amorphous In-Ga-Zn-O (In:Ga:Zn = 1:1:2), Zn atom (neighbours O at 1.94, 1.94 and 2.03 Å; H at 1.76 Å; nearest metal In at 3.08 Å; 1.76 Å from the defect) at an O vacancy holding two H (charge +2; as one H on metal and a hydroxyl; the missing O was bonded to 2 In and 2 Zn; nearest metals Zn at 1.9 Å, In at 2.2 Å, In at 2.5 Å, Zn at 2.6 Å and Ga at 3.3 Å) by LAK ΔSCF on r²SCAN geometries (remark: not checked against measurements; a learned potential made the glass; without the cell's charged background, about 0.2 eV higher per unit of positive charge) => Zn 2p XPS binding energy shift vs. the mean over Zn atoms in the defect-free film 0.36 eV
thallium-doped Si3Ge (P-4m2) containing 3.8×10²⁰ cm⁻³ of substitutional Tl_Ge (3.12% of that sublattice), long-range-ordered alloy, regularly spaced neutral dopants, constrained to the pristine r2SCAN cell, no SO coupling by r2SCAN meta-GGA (remark: the same calculation in HSE06 missed its lab check) => m_opt (pristine host, rigid-band model, equal hole density) 0.324 m₀, unscreened plasma energy of the undoped host in the rigid-band approximation at the same hole concentration 1.27 eV
cubic TiN in Fm-3m, (153) surface plane, unreconstructed, vicinal to Ti-terminated (111), lowest-energy step-edge termination (PBEsol, midway chemical potentials), least-coordinated atom Ti with 3 neighbours, 1 excess N atom per period relative to bulk and terraces by r²SCAN+rVV10 on rescaled PBEsol geometries (remark: not checked against measurements; run without spin, though a magnetic state lies lower) => work function Φ 3.4 eV [measured: TiN (Fm-3m): work function 4.7 eV]
amorphous In-Ga-Zn-O (In:Ga:Zn = 2:1:3), In atom (bonded to 6 O at 2.12 to 2.30 Å) (the lower in coupling of 2 such), pristine, quenched model 3 by LAK on r²SCAN geometries (remark: such values missed their lab check, which had only other elements; a learned potential made the glass) => ¹¹⁵In NMR quadrupolar coupling parameter C_Q 166 MHz
WSSe bilayer sliding from AbA BcB to AbA CaC stacking, lower layer Se-W-S and upper layer S-W-Se from the bottom, +2% equibiaxial strain, bottom-up stacking notation, uppercase anions by optB86b-vdW (remark: not checked against measurements; sensitive to the choice of valence shells) => EDW (shear wall, FK model) 0.937 eV/nm, line energy of a tensile domain wall in the Frenkel-Kontorova model 1.480 eV/nm, domain wall (DW) width (tensile type, Frenkel-Kontorova estimate) 6.08 nm
Ti2AlC in P63/mmc, Pd on Ti's site by PBEsol on r²SCAN geometries (remark: not checked against measurements) => solution energy of Pd relative to bulk Pd and bulk Ti 2.11 eV
the product complex of the gas-phase silylation Ir(cod)Cp + SiH4 → Ir(SiH3)(cod) + CpH, singlet; cod: 1,5-cyclooctadiene by ωB97M-V//ωB97X-D3(BJ) (remark: not checked against measurements) => enthalpy relative to the separated reactants at 298 K -12.8 kJ/mol
hexagonal La2O3 in P-3m1, tin on the lanthanum site (SnLa), charge 0, spin 1/2, about C3v symmetry, nucleus: La with 7 O at 2.40 to 2.74 Å, 5.63 Å from the atom with the most spin, mean of 3 alike by DD-PBE0 on HSE06 geometries (remark: this charge is never the stable one; the isotropic part lacks core polarization) => ¹³⁹La isotropic hyperfine coupling constant 14.2 MHz, axial component T of the ¹³⁹La A-tensor (A∥ = a_iso + 2T) 1.52 MHz
the reaction Si2H6* → 2 SiH3* on Ru/Si-terminated CsCl-type RuSi(110) precovered with 7.2 Cl per nm², 0.97 nm² cell by optB88-vdW//rev-vdW-DF2 (remark: the same calculation in rev-vdW-DF2 missed its lab check on clean surfaces' barriers; the surface itself rearranges; the layer rearranges into a higher form than its reference, and a lower one may exist) => forward activation barrier from the adsorbed reactant 0.70 eV, Ea of the reverse step, with the products adsorbed apart as the reference 0.77 eV, TS energy shift, covered minus clean surface, gas-referenced 0.70 eV
gas-phase protolysis Cu(hfac)(cod) + HCl → Cu(cod)Cl + Hhfac, Hhfac: hexafluoroacetylacetone (enol), cod: 1,5-cyclooctadiene, hfac: hexafluoroacetylacetonate by PW6B95-D3(BJ) on a saddle from the learned potential OrbMol-v2 (remark: not checked against measurements; DFT didn't confirm this saddle) => singlet TS electronic energy with respect to the isolated reactants -6.1 kJ/mol
unpassivated germanium (100) in the p(2×2) tilted-dimer structure, N atom (bonded to 2 C and Zr, and to Ge of the surface; one of 2 alike) of intact adsorbed Zr(NMe2)4, adsorbate coverage of 0.78 per nm² by PBEsol ΔSCF on r²SCAN+rVV10 geometries (remark: its lab check passed, but had no case like this) => EB(N 1s) (adsorbate-free surface E_vac = 0, calibrated to one experimental line) 403.76 eV
cleavage of B-O in BF2-OSi(OH)3 (cluster model for borosilicate glass) by HF2⁻/NH4⁺ in aqueous media, associative route in 1 M pre-associated etchant with 3 extra explicit solvent waters by ωB97M-V/C-PCM//B3LYP-D4 (remark: this method missed its lab check) => Gibbs free energy of the reactant complex relative to the separated reactants at 25 °C 6.3 kJ/mol, Gibbs free energy of the first intermediate (adduct) relative to the separated reactants at 25 °C -58.6 kJ/mol, TS2 free energy referenced to the free reactants (H-transfer step, T = 25 °C) 7.8 kJ/mol, ΔG(IM2) relative to isolated reactants (adduct, T = 25 °C) -18.1 kJ/mol, ΔGPC relative to isolated reactants (T = 25 °C) -75.2 kJ/mol
Mn at a Σ = 13 (431)[-111] symmetric tilt GB in body-centred cubic Mo, most stable solute configuration, Γ = 1/1.01 atoms/nm² by r2SCAN meta-GGA => closest Mn-Mo separation at the solute atom 2.45 Å, Bader charge of solute Mn -0.07 e, magnetic moment of the Mn solute (Hirshfeld) 2.72 μB, Voronoi volume of the Mn solute 15.1 Å³
polar Pca2₁ Hf0.5Zr0.5O2 containing Er on 6.25% of cation sites together with compensating O-site vacancies on 1.56% of O sites, film constrained in plane to the (001) net of the polar phase, biaxially strained by 0%, own lowest-energy orientation, alloy modeled by one Hf15Zr15Er2O63 SQS by DFT (PBEsol) (remark: not checked against measurements; 4f levels left out) => calculated VBM–CBM gap (counting any defect levels) 3.4 eV
Si-Cl cleavage reaction between the HF2⁻ anion and halogen-etched silicon in aqueous media (cluster model: Si(SiH3)3-Cl), plus 4 explicit H2O, etchant conc. 1 M, proceeding associatively by ωB97M-V/C-PCM//B3LYP-D4 (remark: this method missed its lab check; no saddle was found, so a constrained structure stands in for it) => free energy of the Si–F bond-forming transition state TS1 relative to the isolated reactants at 25 °C 20.0 kJ/mol, ΔG_TS2 relative to the free reactants (Si-Cl breaking, T = 25 °C) -20.3 kJ/mol
MFM capacitor at 0 V (ferroelectric: tetragonal P4mm BaTiO3 (001), both electrodes: Pt (001)), BaO-terminated, 17 cation planes thick, fcc Pt electrodes lattice-matched to the film, sharp monodomain model, top interface's terminal cations fully replaced by Sr, P pointing up, toward the top interface by r²SCAN+rVV10 (remark: not checked against measurements) => change in electron barrier height at the top interface relative to the stoichiometric interface -0.49 eV
gas-phase conversion of SiF4 to SiHCl2SiF3 via silylation by SiH2Cl2 with release of HF by transition-state theory with Eckart tunneling on r²SCAN-D4//ωB97X-D3(BJ) (remark: not checked against measurements) => log10 k at 100 °C (high-pressure limit, k in cm³ molecule⁻¹ s⁻¹) -52.8, log10 k at 200 °C (high-pressure limit, k in cm³ molecule⁻¹ s⁻¹) -44.6, log10 k at 300 °C (high-pressure limit, k in cm³ molecule⁻¹ s⁻¹) -39.2, log10 k at 400 °C (high-pressure limit, k in cm³ molecule⁻¹ s⁻¹) -35.3
amorphous gallium zinc oxide with an atomic Ga:Zn ratio of 1:1, Ga atom (bonded to 5 O; 3.19 Å from the defect) at an O vacancy with one H 2.4 Å away (charge -1; as H on metal; the missing O was bonded to 1 Ga and 2 Zn; the metals nearest to the vacant site are Ga at 1.4 Å, Zn at 1.6 Å, Zn at 1.7 Å, Ga at 3.3 Å and Ga at 3.4 Å) by r2SCAN meta-GGA (remark: such values missed their lab check; a learned potential made the glass; metals trap two of the electrons) => nuclear quadrupole coupling constant C_Q of ⁷¹Ga 19.3 MHz, asymmetry ηQ of the quadrupole coupling tensor 0.29
O interstitial defect near the Al2O3–GaN(0001) interface, 0.0 Å into the GaN from interface 2, the N face, (000-1), of GaN against Al2O3, bonded to 3 Ga at charge +2, bonded to 3 Al at charge -2, Fermi level at the VBM of GaN, against O2 molecules by r2SCAN meta-GGA (remark: one site in one model; not converged with the cell's size; not checked against measurements) => E_f (q = -1) 2.28 eV
amorphous In-Ga-Zn oxide (In:Ga:Zn = 3:1:1), In atom (bonded to 5 O; 3.66 Å from the defect) at an O vacancy (charge +2; the missing O was bonded to 2 In and 2 Zn; nearest metals Zn at 2.2 Å, In at 2.5 Å, Zn at 2.6 Å, In at 2.7 Å and Zn at 3.6 Å) by HSE06 on r²SCAN geometries (remark: such values missed their lab check, which had only other elements; a learned potential made the glass) => ¹¹⁵In NMR quadrupolar coupling parameter C_Q -230 MHz
zircon-type ZrSiO4, hydrogen interstitial neighboring a hydrogen interstitial (H(i)–H(i)), charge -1, spin 1/2, about C1 symmetry, nucleus: Si with 4 O at 1.61 to 1.64 Å, 3.69 Å from the atom with the most spin by HSE06 hybrid DFT (remark: this charge is never the stable one; the isotropic part lacks core polarization) => eigenvalue of A(²⁹Si) closest to zero -1.47 MHz, median-magnitude eigenvalue of A(²⁹Si) -1.93 MHz, ²⁹Si principal hyperfine coupling constant of largest magnitude -3.55 MHz
wurtzite ZnO, carbon on the oxygen site (CO), charge state +4, C relaxed off-center, resembling an interstitial–vacancy pair by r2SCAN meta-GGA => shortest C–O distance among the neighbors of C and of its initial site 1.15 Å, shortest C–Zn distance among the neighbors of C and of its initial site 2.09 Å, distance r(C–Zn) for the 2nd to 3rd nearest of the Zn atoms adjacent to C or to its site before relaxation 3.17 Å, distance r(C–Zn) to the 4th nearest Zn (counting atoms neighbouring C or its site before relaxation) 4.26 Å
a-SiO_x with x = 1.75 (simulation cell: Si40O70), reaction Si-Si + HCl → Si-Cl + H-Si of one molecule with one Si-Si bond, one bond selected for low TS energy, r = 2.35 Å, CN(attacked Si) = 3 O + 1 Si, CN(leaving Si) = 3 O + 1 Si, angles to the bond at the leaving atom 105°, 112° and 116° by rev-vdW-DF2 on r²SCAN+rVV10 geometries (remark: not checked against measurements; the glass is a bond-switching model) => reactant complex energy with respect to the isolated molecule and the empty glass -0.43 eV
Σ3 (112)[1-10] symmetric tilt grain-boundary diffusion of the substitutional Ru–vacancy pair, vacancy on Al sites, in CsCl-type RhAl by r2SCAN meta-GGA (remark: not checked against measurements; the defect's lowest form includes an antisite, and might come apart; a path might leave an antisite behind; not relaxed in its magnetic state; a lower path may exist) => lowest-direction migration energy relative to bulk -0.37 eV, migration barrier in the easiest direction minus the bulk's, plus the segregation energy -1.35 eV
amorphous In-Ga-Zn-O (In:Ga:Zn = 5:1:6), O atom (bonded to 3 In and 1 Ga; 2.69 Å from the defect) at interstitial H (charge -1; as a hydroxyl; nearest metals Ga at 2.4 Å, In at 2.5 Å, Ga at 2.5 Å, Zn at 2.6 Å and Zn at 2.6 Å) by LAK on r²SCAN geometries (remark: such values missed their lab check; a learned potential made the glass; it may ionize in a larger cell; metals trap two of the electrons, and in HSE06 such forms are almost never as stable as charge +1; includes a lasting rearrangement of the glass) => ¹⁷O quadrupolar coupling constant C_Q 1.84 MHz
the reaction SiH3CH3* → SiH2CH3* + H* on Si-terminated C54-TiSi2(111) precovered with 17.6 Ti per nm², 1.36 nm² cell by harmonic transition-state theory on r²SCAN+rVV10//rev-vdW-DF2 (remark: the same calculation in rev-vdW-DF2 missed its lab check on clean surfaces' barriers; the program warned about an electronic state; an adsorbed state may be short-lived; it may split as it lands) => log10(k1/s⁻¹), forward step, T = 200 °C 12.9, log10(k1/s⁻¹), forward step, T = 300 °C 12.9, log10(k1/s⁻¹), forward step, T = 400 °C 13.0
cubic Au in Fm-3m, vacancy-assisted cadmium migration, substitutional on the Au site, paired with V_Au by optB86b-vdW on r²SCAN geometries (remark: not checked against measurements) => activation energy for migration in three dimensions 0.54 eV, highest transition-state energy among the impurity hops, referenced to the ground-state impurity–vacancy complex 0.42 eV, Eb(solute–vacancy), with Eb > 0 for attraction 0.03 eV
H-phase MoTe2 monolayer supported on a polar CuGaP2Se6 monolayer, √3×√3 on 1×1 cells, rotated by 30°, the polar layer strained to fit, the polar layer's dipole towards H-MoTe2, which lies on its side with the Cu by HSE06-D3(BJ) on r²SCAN+rVV10 geometries (remark: not checked against measurements; the polarity is only the starting one, as the polar layer doesn't keep both) => change in electrostatic potential from the vacuum below to the vacuum above -0.045 V
TiSi in Pnma, Y on Si's site by RPBE on r²SCAN geometries (remark: not checked against measurements) => solution energy of Y relative to bulk Y and bulk Si 4.50 eV
amorphous indium zinc oxide with an atomic In:Zn ratio of 2:1, O atom (bonded to 3 In and 1 Zn; 2.90 Å from the defect) at an O vacancy holding one H (charge -1; as H on metal; the missing O was bonded to 3 In and 1 Zn; nearest metals In at 1.8 Å, In at 2.3 Å, Zn at 2.7 Å, In at 3.7 Å and In at 3.8 Å) by r2SCAN meta-GGA (remark: not checked against measurements; a learned potential made the glass; it may ionize in a larger cell; metals trap two of the electrons, and in HSE06 such forms are almost never as stable as charge +1; without the cell's charged background, about 0.2 eV higher per unit of positive charge; with the core hole its sign may differ) => initial-state O 1s binding energy relative to the average for oxygen in the defect-free film 0.62 eV, initial-state ΔBE(O 1s) vs. the same atom without the defect 0.47 eV
amorphous GeS2, one CO2 molecule, at one cell's bottleneck, centred 2.53 Å from the nearest atom of the undisturbed glass, closest contact O to S 2.82 Å, at the transition state by r²SCAN+rVV10 (remark: a learned potential made the glass) => net charge of the molecule from Bader analysis -0.06 e, longest intramolecular bond length 1.172 Å, largest single-atom displacement of the glass network 0.78 Å, glass deformation energy E_def 0.28 eV
Ga vacancy near the interface between Al2SiO5 and GaN(0001), 0.8 Å into GaN from interface 1, Ga-face GaN (0001) / Al2SiO5, mixed 3 N, 1 O coordination by HSE06 hybrid DFT (remark: one site in one model; a metastable level; a broken-symmetry spin state; this method missed its lab check; includes rebonding) => defect transition level above the valence band of GaN for charge +1 → 0, without lattice relaxation after the transition 2.99 eV, energy gained by relaxing the defect in charge state 0 from the geometry of charge state +1 1.58 eV, ΔQ (+1/0) 11.5 amu^½ Å